| compound | space group | case | method | cubic-to-harmonic force ratio in percent at classical thermal displacements | four-phonon share of heat-carrying phonon scattering in per cent | percentage contribution of tunneling to thermal conductivity |
|---|---|---|---|---|---|---|
| CsCuS | Cmcm | absolute temperature 300 K | r²SCAN+rVV10 | 26 | 18 | 6 |